Calculated properties

ScPdGa [Pnma], (001) surface, 7.5 Å film by GGA-PBEsol => work function Φ 4.36 eV
Ta<sub>2</sub>CSb<sub>2</sub> [R-3m], sheet, 3-layer-thick film by rVV10 (remark: doubtful) => work function Φ 4.47 eV
Ta5Mo4Pt [P4/mmm], (110) surface, 4.6 Å film by vdW-DF3-opt2 => work function Φ 4.74 eV
MgYRh<sub>4</sub>Sb<sub>2</sub> [R-3m], (11-20) surface plane, 6.7 Å thick by GGA-PBEsol (remark: doubtful: this method may have relaxed the cell to another structure than the given one) => work function Φ 4.03 eV
Pt<sub>2</sub>SSe<sub>3</sub>, Sb dopant on a Se site (Sb<sub>Se</sub>) (site 5 of 6) in a sheet, 5.56% Sb doping by HSE (remark: doubtful) => work function Φ 6.02 eV
NbNiAs, (100) film, around 9 angstroms thick, outermost arsenic swapped out for antimony by LDA => work function Φ 4.72 eV
MnNi<sub>5</sub>, (10-10) film, ~7 Å slab cut parallel to {11-20} of the hexagonal parent structure, with Co occupying the outermost Ni sites by HISS => work function Φ 4.35 eV
U<sub>2</sub>Co<sub>3</sub>Si [P6<sub>3</sub>/mmc], (10-10) surface plane, 4.4 Å thick by optPBE-vdW => work function Φ 3.66 eV
CoAgAl<sub>2</sub> [I-4m2], (100) surface plane, 7.3 Å thick by r2SCAN+rVV10 => work function Φ 4.35 eV
W<sub>4</sub>Mn [I4/m], (100) surface plane, 3.4 Å thick by r2SCAN+rVV10 => work function Φ 4.07 eV
PtPd<sub>5</sub>Cu<sub>6</sub> [Cmmm], (010) surface plane, 12.6 Å thick by r²SCAN => work function Φ 5.04 eV
NbMoSi [P-62m], (10-10) surface plane, 11.9 Å thick by GGA-PBEsol => work function Φ 4.41 eV
Ca<sub>2</sub>NiCuSn<sub>4</sub> [Amm2], (010) surface plane, 10.9 Å thick by HSE => work function Φ 3.84 eV
TiIn, (001) film, about 10 Å thick ({10-10} on the underlying hexagonal axes) by SOGGA (remark: doubtful: the cells may be in different spin or electronic states, so their differences needn't come from the stated change) => work function Φ 4.68 eV
KTiS2 [R3m], (11-20) surface, 7.1 Å film by GGA-PBEsol => work function Φ 2.19 eV
SrPtCuAl5 [Imm2], (010) surface, 18.2 Å film by r²SCAN => work function Φ 3.91 eV
ZrIrCu [Cmcm], (100) surface plane, 8.4 Å thick by HSE03 => work function Φ 4.29 eV
Y<sub>3</sub>Ir [Pnma], (100) surface plane, 7.2 Å thick by r²SCAN => work function Φ 3.00 eV
Hf<sub>2</sub>TaS<sub>3</sub>Te<sub>3</sub> [Cm], sheet, 2-layer-thick film by r2SCAN+D3(BJ) (remark: doubtful) => work function Φ 4.70 eV
MgMnSi [P4/nmm], (100) surface, 7.6 Å film by GGA-PBEsol => work function Φ 4.33 eV
Mg<sub>2</sub>Ir<sub>2</sub>Al [Immm], (100) surface plane, 5.8 Å thick by GGA-PBEsol => work function Φ 4.62 eV
Fe<sub>5</sub>PtPdNi<sub>3</sub> [Amm2], (010) surface plane, 3.6 Å thick by BLYP => work function Φ 4.14 eV
MgLaPd<sub>2</sub> [R-3m], (10-10) surface plane, 7.8 Å thick by optB88-vdW => work function Φ 2.88 eV
SrAu2Zn2 [I4/mmm], (100) surface, 6.3 Å film by r²SCAN => work function Φ 3.64 eV